DFT results

GGA-PBE predicts that AsGa2BN4 in Pm has a reciprocal of the direction-averaged inverse hole effective mass of 0.886 m_0.
r²SCAN predicts that Cs2HgTe2 in Pbam (remark: doubtful) has a reciprocal of the direction-averaged inverse hole effective mass of 1.959 m_0.
vdW-DF-cx gives InAl2As2Sb in P3m1 (remark: doubtful: the gap is so narrow that the bands may be inverted) a reciprocal of the direction-averaged inverse hole effective mass of 0.108 m_0.
GGA-PBEsol predicts that MgCdZn<sub>2</sub>O<sub>4</sub> in P3m1 (-1% uniaxial deformation along [1-100]) has a reciprocal of the direction-averaged inverse hole effective mass of 0.490 m_0, an E<sub>strain</sub> of 0.445 meV per atom and a σ (uniaxial, tension positive) of -0.975 GPa.
PBE+D3(BJ) predicts that WMoS2Se2 in P-6m2 has a reciprocal of the direction-averaged inverse hole effective mass of 0.753 m_0, a shear modulus (VRH average) of 46.17 GPa, an aggregate Young's modulus Y (VRH) of 110.6 GPa, an elastic stiffness c11 of 218.4 GPa and an elastic stiffness c12 of 45.53 GPa.
GGA-PBE predicts that ZnTe has a reciprocal of the direction-averaged inverse hole effective mass of 0.176 m_0. In experiments on it, the hole mass is 0.6 m_e (zinc blende, single value).
GGA-PBE predicts that Mg<sub>2</sub>GeHfO<sub>6</sub> in R3 (remark: doubtful) has a reciprocal of the direction-averaged inverse hole effective mass of 1.692 m_0.
GGA-PBE gives SrPbZrTiO<sub>6</sub> in F-43m (biaxially strained by +1.2% in the (001) plane) (remark: doubtful) a reciprocal of the direction-averaged inverse hole effective mass of 1.524 m_0.
LDA gives ordered Cd<sub>0.25</sub>Zn<sub>0.75</sub>Se in Cm (P = 12 GPa) a reciprocal of the direction-averaged inverse hole effective mass of 0.272 m_0.
PW91 predicts that Mg2ZrGeO6 in Pmm2 (remark: doubtful) has a reciprocal of the direction-averaged inverse hole effective mass of 1.450 m_0.
GGA-PBEsol gives ordered In<sub>0.5</sub>Al<sub>0.5</sub>Sb in P3m1 (-1% uniaxial deformation along [11-20]) a reciprocal of the direction-averaged inverse hole effective mass of 0.083 m_0, an E<sub>strain</sub> of 0.675 meV per atom and a σ (uniaxial, tension positive) of -0.685 GPa.
PBE+SOC predicts that Li<sub>2</sub>AsPS<sub>6</sub> in Cm has a reciprocal of the direction-averaged inverse hole effective mass of 1.120 m_0.
r2SCAN+D4 predicts that ordered InSe<sub>0.5</sub>S<sub>0.5</sub> in P-6m2 has a reciprocal of the direction-averaged inverse hole effective mass of 0.293 m_0, a shear modulus (VRH average) of 15.03 GPa, an aggregate Young's modulus Y (VRH) of 38.05 GPa, an elastic stiffness c11 of 74.21 GPa and an elastic stiffness c12 of 24.70 GPa.
mBJ gives Ag3AsS3 in C2/c (-2% uniaxial strain along [001]) a reciprocal of the direction-averaged inverse hole effective mass of 1.633 m_0.
GGA-PBEsol gives CdZnMn4O8 in F222 a reciprocal of the direction-averaged inverse hole effective mass of 2.216 m_0 and a largest local spin magnetic moment μ<sub>spin</sub> of 3.049 μ_B.
GGA-PBE gives GaAl<sub>5</sub>Sb<sub>6</sub> in P3m1 a reciprocal of the direction-averaged inverse hole effective mass of 0.122 m_0.